{"compound": "Sr5Mn5O13", "space_group": "P4/m, No. 83", "method": "r2SCAN", "elongation of the equilibrium shape": 1.14, "flatness of the equilibrium shape": 1, "share of the equilibrium shape on its main form of face [%]": 35, "mean surface energy of the equilibrium shape [J/m²]": 1.23, "formation energy of a 5 nm particle [eV per atom]": -2.511, "sphericity of the equilibrium shape": 0.94}
{"compound": "HfMoC2", "space_group": "R3m, No. 160", "method": "r2SCAN", "elongation of the equilibrium shape": 1.13, "flatness of the equilibrium shape": 1, "share of the equilibrium shape on its main form of face [%]": 34, "mean surface energy of the equilibrium shape [J/m²]": 2.86, "formation energy of a 5 nm particle [eV per atom]": -0.267, "sphericity of the equilibrium shape": 0.94}
{"compound": "Cu3AsTe4", "space_group": "I-42m", "method": "r²SCAN+rVV10", "elongation of the equilibrium shape": 1.02, "flatness of the equilibrium shape": 1, "share of the equilibrium shape on its main form of face [%]": 45, "mean surface energy of the equilibrium shape [J/m²]": 0.451, "formation energy of a 5 nm particle [eV per atom]": 0.051, "sphericity of the equilibrium shape": 0.95}
{"compound": "Tl4ZrS4", "space_group": "P-1, No. 2", "method": "r²SCAN+rVV10", "elongation of the equilibrium shape": 1.338, "flatness of the equilibrium shape": 1.07, "share of the equilibrium shape on its main form of face [%]": 27, "mean surface energy of the equilibrium shape [J/m²]": 0.35, "formation energy of a 5 nm particle [eV per atom]": -0.872, "sphericity of the equilibrium shape": 0.90}
{"compound": "Zr3Zn5", "space_group": "Cmcm, No. 63", "method": "r²SCAN+rVV10", "elongation of the equilibrium shape": 1.03, "flatness of the equilibrium shape": 1.01, "share of the equilibrium shape on its main form of face [%]": 19, "mean surface energy of the equilibrium shape [J/m²]": 1.954, "formation energy of a 5 nm particle [eV per atom]": -0.057, "sphericity of the equilibrium shape": 0.97}
{"compound": "Y10Ge3Bi3", "space_group": "P-62m, No. 189", "method": "r²SCAN+rVV10", "elongation of the equilibrium shape": 1, "flatness of the equilibrium shape": 1.118, "share of the equilibrium shape on its main form of face [%]": 37, "mean surface energy of the equilibrium shape [J/m²]": 1.12, "formation energy of a 5 nm particle [eV per atom]": -0.653, "sphericity of the equilibrium shape": 0.96}
{"compound": "A15 Mo3Si", "space_group": "Pm-3n", "method": "r2SCAN", "elongation of the equilibrium shape": 1, "flatness of the equilibrium shape": 1, "share of the equilibrium shape on its main form of face [%]": 45.7, "mean surface energy of the equilibrium shape [J/m²]": 2.81, "formation energy of a 5 nm particle [eV per atom]": -0.016, "sphericity of the equilibrium shape": 0.98}
{"compound": "SrAg5In7", "space_group": "Imm2", "method": "r²SCAN+rVV10", "elongation of the equilibrium shape": 1.01, "flatness of the equilibrium shape": 1.01, "share of the equilibrium shape on its main form of face [%]": 21, "mean surface energy of the equilibrium shape [J/m²]": 0.865, "formation energy of a 5 nm particle [eV per atom]": -0.055, "sphericity of the equilibrium shape": 0.97}
{"compound": "CuGa3As2Te2", "space_group": "P-4m2, No. 115", "method": "r²SCAN+rVV10", "elongation of the equilibrium shape": 1, "flatness of the equilibrium shape": 1.358, "share of the equilibrium shape on its main form of face [%]": 56, "mean surface energy of the equilibrium shape [J/m²]": 0.67, "formation energy of a 5 nm particle [eV per atom]": -0.231, "sphericity of the equilibrium shape": 0.93}
{"compound": "Sc5Te3", "space_group": "P63/mcm, No. 193", "method": "r²SCAN+rVV10", "elongation of the equilibrium shape": 1.07, "flatness of the equilibrium shape": 1, "share of the equilibrium shape on its main form of face [%]": 41, "mean surface energy of the equilibrium shape [J/m²]": 0.865, "formation energy of a 5 nm particle [eV per atom]": -0.797, "sphericity of the equilibrium shape": 0.94}
{"compound": "Zr6As2O", "space_group": "C2/m, No. 12", "method": "r2SCAN", "elongation of the equilibrium shape": 1.11, "flatness of the equilibrium shape": 1.049, "share of the equilibrium shape on its main form of face [%]": 36, "mean surface energy of the equilibrium shape [J/m²]": 1.64, "formation energy of a 5 nm particle [eV per atom]": -1.085, "sphericity of the equilibrium shape": 0.94}
{"compound": "stannite Cu2ZnGeSe4", "space_group": "I-42m, No. 121", "method": "r2SCAN", "elongation of the equilibrium shape": 1, "flatness of the equilibrium shape": 1.208, "mean surface energy of the equilibrium shape [J/m²]": 0.45, "formation energy of a 5 nm particle [eV per atom]": -0.357, "sphericity of the equilibrium shape": 0.96}
{"compound": "CuIn2AsTe2", "space_group": "I-4m2, No. 119", "method": "r²SCAN+rVV10", "elongation of the equilibrium shape": 1, "flatness of the equilibrium shape": 1.44, "share of the equilibrium shape on its main form of face [%]": 45, "mean surface energy of the equilibrium shape [J/m²]": 0.534, "formation energy of a 5 nm particle [eV per atom]": -0.211, "sphericity of the equilibrium shape": 0.91}
{"compound": "SrHg2In2", "space_group": "I4/mmm", "method": "r²SCAN+rVV10", "elongation of the equilibrium shape": 1.16, "flatness of the equilibrium shape": 1, "mean surface energy of the equilibrium shape [J/m²]": 0.73, "formation energy of a 5 nm particle [eV per atom]": -0.280, "sphericity of the equilibrium shape": 0.93}
{"compound": "KSrTa2O6", "space_group": "P4/mmm, No. 123", "method": "r²SCAN+rVV10", "elongation of the equilibrium shape": 1.08, "flatness of the equilibrium shape": 1, "share of the equilibrium shape on its main form of face [%]": 45, "mean surface energy of the equilibrium shape [J/m²]": 1.516, "formation energy of a 5 nm particle [eV per atom]": -2.976, "sphericity of the equilibrium shape": 0.92}
{"compound": "zircon-type HfSiO4", "method": "r2SCAN", "elongation of the equilibrium shape": 1.425, "flatness of the equilibrium shape": 1, "share of the equilibrium shape on its main form of face [%]": 53, "mean surface energy of the equilibrium shape [J/m²]": 1.41, "formation energy of a 5 nm particle [eV per atom]": -3.324, "sphericity of the equilibrium shape": 0.90}